{"formula": "transition state of the gas-phase protolysis Ru(C2H5)Cp(CO)2 + HCl → Ru(C2H5)Cl(CO)2 + CpH", "case": "along the singlet reaction coordinate", "xc": "ωB97X-V", "length of the developing hydrogen–carbon bond [angstrom]": 1.84, "Mayer bond order of the forming H-C bond": 0.12}